With harmonic transition-state theory on rev-vdW-DF2, we obtain for CH3CH2I(a) → CH2CH2I(a) + H(a) on the Ir(111) surface with a preadsorbed chlorine density of 7.8 atoms/nm² (A = 1.03 nm²) (remark: this method missed its lab check on clean surfaces' barriers; the barrier may be too high, as the path starts above the reactants' lowest state; the layer rearranges into a higher form than its reference, and a lower one may exist; the search may have missed a lower arrangement of the layer) a log10 of the forward rate constant in s⁻¹ (200 °C) of 0.0, a log10 of the forward rate constant in s⁻¹ (300 °C) of 2.1, a log10 of the forward rate constant in s⁻¹ (400 °C) of 3.7, a log10 of the backward rate constant in s⁻¹ (300 °C, per site at unit coverages) of 11.0 and a log10 of the reaction probability per collision from the gas (300 °C, if the layer doesn't block it) of -11.1.
Calculations on the surface reaction SiH2Cl2(ads) → SiH2Cl(ads) + Cl(ads) on Ni/Si-terminated NiSi(111) initially covered with CO at 8.6 per nm² (A = 1.16 nm²) with harmonic transition-state theory on r2SCAN+rVV10//rev-vdW-DF2 (remark: the same calculation in rev-vdW-DF2 missed its lab check on clean surfaces' barriers; the surface itself rearranges; the barrier may be too high, as the path starts above the reactants' lowest state; the layer rearranges into a higher form than its reference, and a lower one may exist) yield a log10 of the forward rate constant in s⁻¹ (200 °C) of -20.8, a log10 of the forward rate constant in s⁻¹ (300 °C) of -15.2 and a log10 of the forward rate constant in s⁻¹ (400 °C) of -11.2.
With harmonic transition-state theory on r2SCAN+rVV10//rev-vdW-DF2, we obtain for HCOOH(a) → CHOH(a) + O(a) on the Mo(321) surface with a preadsorbed bromine density of 6.3 atoms/nm² (A = 1.11 nm²) (remark: the same calculation in rev-vdW-DF2 missed its lab check on clean surfaces' barriers) a log10 of the forward rate constant in s⁻¹ (200 °C) of 9.1, a log10 of the forward rate constant in s⁻¹ (300 °C) of 9.8, a log10 of the forward rate constant in s⁻¹ (400 °C) of 10.3 and a log10 of the backward rate constant in s⁻¹ (300 °C, per site at unit coverages) of -1.1.
Calculations on the reaction Al(N(CH3)2)* + H* → Al* + HN(CH3)2* on Al/Cu-terminated θ-CuAl2(101) with harmonic transition-state theory on optB88-vdW//rev-vdW-DF2 (remark: the same calculation in rev-vdW-DF2 missed its lab check on barriers; the saddle is only one stage's, and another may be higher; DFT didn't follow the whole path) yield a log10 of the forward rate constant in s⁻¹ (200 °C, per site at unit coverages) of -0.3, a log10 of the forward rate constant in s⁻¹ (300 °C, per site at unit coverages) of 2.3, a log10 of the forward rate constant in s⁻¹ (400 °C, per site at unit coverages) of 4.1 and a log10 of the backward rate constant in s⁻¹ (300 °C, per site at unit coverages) of 4.7.
Calculations on the reaction Ru(dmbd)(CO)3* → Ru(dmbd)(CO)2* + CO* on Ru(0001) precovered with 7.5 NH per nm² (1.59 nm² cell, dmbd: 2,3-dimethylbutadiene) with harmonic transition-state theory on rev-vdW-DF2 (remark: this method missed its lab check on clean surfaces' barriers; a ligand is bound by another atom than usual; the layer has a lower arrangement that the search missed; may be too fast, as any rise to the separated fragments isn't counted) yield a log10 of the forward rate constant in s⁻¹ (200 °C) of 12.5, a log10 of the forward rate constant in s⁻¹ (300 °C) of 12.7 and a log10 of the forward rate constant in s⁻¹ (400 °C) of 12.9.
With harmonic transition-state theory on optB88-vdW//rev-vdW-DF2, we obtain for the reaction Ni(EtCp)2* → Ni(EtCp)* + (EtCp)* on Al/Ni-terminated NiAl(110) precovered with 2.4 (EtCp) per nm² (1.64 nm² cell) (remark: the same calculation in rev-vdW-DF2 missed its lab check on clean surfaces' barriers; the layer rearranges into a higher form than its reference, and a lower one may exist; the search may have missed a lower arrangement of the layer; DFT didn't follow the whole path; the saddle is mainly another motion than the bond's breaking; may be too fast, as any rise to the separated fragments isn't counted) a log10 of the forward rate constant in s⁻¹ (200 °C) of -13.3, a log10 of the forward rate constant in s⁻¹ (300 °C) of -8.9, a log10 of the forward rate constant in s⁻¹ (400 °C) of -5.9 and a log10 of the reaction probability per collision from the gas (300 °C, if the layer doesn't block it) of -17.9.
With harmonic transition-state theory on rev-vdW-DF2, we obtain for the reaction CH3CH2OH* → CH3CH2O* + H* on Rh(111) precovered with 1.3 hfac per nm² (1.57 nm² cell, hfac: hexafluoroacetylacetonate) (remark: this method missed its lab check on clean surfaces' barriers) a log10 of the forward rate constant in s⁻¹ (200 °C) of 3.4, a log10 of the forward rate constant in s⁻¹ (300 °C) of 5.1, a log10 of the forward rate constant in s⁻¹ (400 °C) of 6.3 and a log10 of the backward rate constant in s⁻¹ (300 °C, per site at unit coverages) of 4.0.
With harmonic transition-state theory on r2SCAN+rVV10//rev-vdW-DF2, we obtain for the reaction HfHCpCl* → HfHCl* + (Cp)* on Hf/N-terminated HfN(100) (remark: the same calculation in rev-vdW-DF2 missed its lab check on barriers; close to its periodic image, so may depend on the cell's size; a much lower path may exist; DFT didn't follow the whole path) a log10 of the forward rate constant in s⁻¹ (200 °C) of -3.1, a log10 of the forward rate constant in s⁻¹ (300 °C) of -0.2, a log10 of the forward rate constant in s⁻¹ (400 °C) of 1.7 and a log10 of the backward rate constant in s⁻¹ (300 °C, per site at unit coverages) of 6.2.
With harmonic transition-state theory on RPBE//rev-vdW-DF2, we obtain for the elementary step CH2C(O)CHC(O)O* + * → CHC(O)CHC(O)O* + H* on Pt(111) a log10 of the forward rate constant in s⁻¹ (200 °C) of 2.3, a log10 of the forward rate constant in s⁻¹ (300 °C) of 4.2, a log10 of the forward rate constant in s⁻¹ (400 °C) of 5.5 and a log10 of the backward rate constant in s⁻¹ (300 °C, per site at unit coverages) of 6.8.
With harmonic transition-state theory on rev-vdW-DF2, we obtain for the surface step CH3CH* → CH3* + CH* on molybdenum/silicon-terminated tetragonal MoSi2(110) (remark: this method missed its lab check on barriers) a log10 of the forward rate constant in s⁻¹ (200 °C) of 3.7, a log10 of the forward rate constant in s⁻¹ (300 °C) of 5.3, a log10 of the forward rate constant in s⁻¹ (400 °C) of 6.5 and a log10 of the backward rate constant in s⁻¹ (300 °C, per site at unit coverages) of 1.2.
Calculations on the elementary step Si2H6* → 2 SiH3* on a CoSi(100) slab exposing both Co and Si and precovered with 3.4 CH2CHCH2/nm² (A = 1.17 nm²) with harmonic transition-state theory on RPBE//rev-vdW-DF2 (remark: the layer rearranges into a higher form than its reference, and a lower one may exist; an adsorbed state may be short-lived; it may split as it lands; only an estimate, as no saddle converged) yield a log10 of the forward rate constant in s⁻¹ (200 °C) of 0.9, a log10 of the forward rate constant in s⁻¹ (300 °C) of 2.9 and a log10 of the forward rate constant in s⁻¹ (400 °C) of 4.4.